First-principles data

compound & system & method & remark & E$_c$,int from the path's maximum slope, forward direction [MV/cm] & intrinsic coercive field for backward switching, from the steepest slope of the energy path [MV/cm] \\
\hline
wurtzite-type AlN with zinc substituted on 12.5% and titanium on 12.5% of the cation sites & zero stress, one Al$_{36}$Zn$_6$Ti$_6$N$_{48}$ SQS supercell, coherent switching path through the planar layered-hexagonal structure & r²SCAN & the same calculation in r2SCAN+rVV10 missed its lab check; real films switch at far lower fields & 22.4 & 22.5 \\
polar orthorhombic (Pca21) ZrO$_2$ with Ga on 3.12% of the cation sites and Ta on 3.12% of the cation sites & zero stress, single Zr$_{30}$GaTaO$_{64}$ SQS, homogeneous polarization switching via the tetragonal phase & GGA-PBEsol & the same calculation in r2SCAN+rVV10 missed its lab check; real films switch at far lower fields & 7.6 & 8.8 \\